DFT results

PBE predicts that ordered Cd₀.₅Mg₀.₅SnO₃ [R3] has a theoretical band gap of 1.6 eV.
PBEsol predicts that ordered W₀.₅Mo₀.₅Co₃ [P-6m2] (at 5 GPa) has a volumetric strain of -1.606 %.